Computed values

Crystal	Space group	System	Functional	Remark	Result
HfZrO4	Pc	Ga on Hf's site next to Ta on Hf's site, an ordered alloy, in its lowest form at each charge	HSE06 hybrid DFT	not checked against measurements	relaxation volume for q = -2, EF at the VBM 4.9 Å^3; defect relaxation volume in charge state -2 at EF = E_CBM 1.4 Å^3; rate of change of the formation energy with equibiaxial tensile strain in (001), charge -2, Fermi level at the top of the valence band -202 meV/%; strain coefficient of the formation energy for uniaxial stress along [100], tension positive, charge state q = -2, EF = VBM -93 meV/%
theta-alumina	#12	F(O)–Mg(Al), lowest formation energy configuration for each q	r2SCAN meta-GGA	not checked against measurements	relaxation volume for q = -2, EF at the VBM 10.3 Å^3; defect relaxation volume in charge state -2 at EF = E_CBM -4.1 Å^3; rate of change of the formation energy with equibiaxial tensile strain in (001), charge -2, Fermi level at the top of the valence band -130 meV/%; strain coefficient of the formation energy for uniaxial stress along [100], tension positive, charge state q = -2, EF = VBM -24 meV/%
zincblende aluminum arsenide	-	Sn(i), in the lowest-lying minimum on its diffusion path	HSE06 hybrid DFT	a rival form or path lies close; not checked against measurements	relaxation volume for q = +2, EF at the VBM 26.0 Å^3; defect relaxation volume in charge state +2 at EF = E_CBM 19.2 Å^3
monoclinic hafnium oxide	-	In(Hf)–H(i), lowest formation energy configuration for each q	HSEsol	not checked against measurements	relaxation volume of the defect with charge 0 3.8 Å^3; dE_f/dε for biaxial strain in the (001) plane, tension positive, q = 0 -76 meV/%; slope of defect formation energy vs. axial tensile strain, uniaxial stress in the [100] direction, q = 0 -32 meV/%
C	Fd-3m	N on C's site next to a vacancy of C, in the lowest form on its migration path	DFT (PBEsol)	a rival form or path lies close; the same calculation in r2SCAN missed its lab check	relaxation volume for q = -1, EF at the VBM -0.1 Å^3; defect relaxation volume in charge state -1 at EF = E_CBM -0.9 Å^3
4H-silicon carbide	#186	P(Si)–S(C), lowest formation energy configuration for each q	HSE06 hybrid DFT	the pair may not be bound; not checked against measurements	relaxation volume for q = +2, EF at the VBM 8.7 Å^3; defect relaxation volume in charge state +2 at EF = E_CBM 9.5 Å^3; rate of change of the formation energy with equibiaxial tensile strain in (001), charge +2, Fermi level at the top of the valence band -319 meV/%; strain derivative of the defect formation energy for uniaxial stress along [100] (tensile strain positive), charge state +2, EF at the VBM, minimum over defect orientations -142 meV/%; maximum strain derivative of the defect formation energy over orientations, uniaxial tension along [100], charge state +2, Fermi level at the VBM -94 meV/%
beta-Si3N4	P63/m	B on Si's site next to Ge on Si's site, in its lowest form at each charge	r2SCAN meta-GGA	not checked against measurements	relaxation volume of the defect with charge 0 -2.7 Å^3
hexagonal gallium nitride	-	Be(Ga)–P(N), lowest formation energy configuration for each q	HSE06 hybrid DFT	not checked against measurements	relaxation volume for q = +1, EF at the VBM 7.2 Å^3; defect relaxation volume in charge state +1 at EF = E_CBM 13.3 Å^3; rate of change of the formation energy with equibiaxial tensile strain in (001), charge +1, Fermi level at the top of the valence band -90 meV/%; strain derivative of the defect formation energy for uniaxial stress along [100] (tensile strain positive), charge state +1, EF at the VBM, minimum over defect orientations -140 meV/%; maximum strain derivative of the defect formation energy over orientations, uniaxial tension along [100], charge state +1, Fermi level at the VBM 88 meV/%
hafnon (hafnium silicate)	-	He(i), in the lowest-lying minimum on its diffusion path	r2SCAN meta-GGA	not checked against measurements	relaxation volume of the defect with charge 0 2.4 Å^3
wurtzite aluminum nitride	#186	Ca(Al)–Ge(Al), lowest formation energy configuration for each q	HSE06 hybrid DFT	not checked against measurements	relaxation volume of the defect with charge 0 12.7 Å^3; dE_f/dε for biaxial strain in the (001) plane, tension positive, q = 0 -288 meV/%; strain derivative of the defect formation energy for uniaxial stress along [100] (tensile strain positive), charge state 0, minimum over defect orientations -112 meV/%; strain derivative of the defect formation energy for uniaxial stress along [100] (tensile strain positive), charge state 0, maximum over defect orientations -97 meV/%
α-quartz silica	#154	Hf(Si)–Hf(Si), lowest formation energy configuration for each q	DD-r2SCAN	not checked against measurements	relaxation volume for q = -1, EF at the VBM 49.8 Å^3; defect relaxation volume in charge state -1 at EF = E_CBM 29.1 Å^3
silicon-I	-	Pt(Si)–Li(i), lowest formation energy configuration for each q	DD-r2SCAN	the spin is unsure	relaxation volume of the defect with charge 0 4.3 Å^3; biaxial strain coefficient of the defect formation energy ((001) plane, tensile positive), lowest value over all orientations, charge state 0 -138 meV/%; upper bound over defect orientations of the formation energy change per unit tensile biaxial strain in the (001) plane, defect charge 0 18 meV/%; strain derivative of the defect formation energy for uniaxial stress along [110] (tensile strain positive), charge state 0, minimum over defect orientations -107 meV/%; strain derivative of the defect formation energy for uniaxial stress along [110] (tensile strain positive), charge state 0, maximum over defect orientations 19 meV/%
beta-gallium oxide	#12	In(Ga)–Ga(i), lowest formation energy configuration for each q	r2SCAN meta-GGA	not checked against measurements	relaxation volume for q = +1, EF at the VBM 28.9 Å^3; defect relaxation volume in charge state +1 at EF = E_CBM 36.1 Å^3; rate of change of the formation energy with equibiaxial tensile strain in (001), charge +1, Fermi level at the top of the valence band -389 meV/%; strain coefficient of the formation energy for uniaxial stress along [100], tension positive, charge state q = +1, EF = VBM -123 meV/%
monoclinic ZrO2	P21/c	Sr on Zr's site next to Ta on Zr's site, in its lowest form at each charge	r2SCAN meta-GGA	not checked against measurements	relaxation volume for q = -2, EF at the VBM 11.2 Å^3; defect relaxation volume in charge state -2 at EF = E_CBM 11.0 Å^3